Simulation summary

| formula | space group | functional | result |
|---|---|---|---|
| Ti2V3Si4 | P21/c, #14 | r2SCAN | maximum ρλ over the transport axes 24.0 ×10⁻¹⁶ Ω m² |
| Na5YbTaP4 | Cc, #9 | r2SCAN | number of electrons in occupied 5d states per Yb atom 1.7; number of electrons in occupied 4f states per Yb atom 13.8; occupied Yb 4f band centre relative to the VBM -0.07 eV; number of electrons in occupied 5d states per Ta atom 3.9; number of electrons in occupied 3p states per P atom 4.2; occupied P 3p band centre relative to the VBM -2.81 eV |